Simulation summary

Task: estimate the DFT (r2SCAN) result for CsSrCl3 (Pm-3m) (on the lattice of CsCdCl3).
Answer: mean electron mass 0.53 electron masses

Q: What does r²SCAN+rVV10 give for vacancy-ordered double perovskite cesium hexachlorotellurate(IV)?
A: The mean electron mass is 0.59 electron masses.